Q: What does PBE give for the AlBP2 (100) surface in C2/m, monoclinic (5.9 Å thin film)?
A: The density of states within about 0.2 eV of the Fermi level is 0.164 states/eV per atom.

Task: estimate the PBEsol result for HfGeZrTiO8 in I-4, tetragonal.
Answer: bulk modulus 222 GPa

Q: What does PBE+D3(BJ) give for W3S4Se2 in Cm, monoclinic?
A: The lattice constant a is 16.60 Å, the lattice constant b is 3.197 Å, the lattice constant c is 6.420 Å, the density is 8.520 g/cm³, the mean distance to the nearest neighbour is 2.434 Å and the β of the conventional cell is 106.6 °.

Task: estimate the LDA result for the ordered In0.5Al0.5Sb (11-20) surface in P3m1, trigonal (8.9 Å thin film).
Answer: theoretical band gap 1.00 eV